Simulation summary

At the rVV10 level, Cu incorporated on the Se sublattice (site 1 of 3) in monoclinic HfSe3 in P21/m, No. 11 (1 in 24) shows an average DOS within approximately ±0.4 eV of the Fermi level of 0.155 states/eV per atom. At the DFT (PBEsol) level, C substituting for Ge (next to 4 Ge, 2 Mo, 1 Si and 3 W) in WMo2Ge4Si2 in Fmm2 (8.33% C) shows an average DOS within approximately ±0.4 eV of the Fermi level of 0.267 states/eV per atom. According to DFT (r2SCAN), Mg3Ga in R-3m has an average DOS within approximately ±0.4 eV of the Fermi level of 0.349 states/eV per atom. According to DFT (PBEsol), N substituting for C in TiMnGaC in P-6m2 (1 in 8) has an average DOS within approximately ±0.4 eV of the Fermi level of 0.622 states/eV per atom, a spin polarisation of the electronic states near the Fermi level of -19.54 %, a net μ_spin per cell of 6.95 μ_B and a maximum site-projected spin moment of 1.087 μ_B.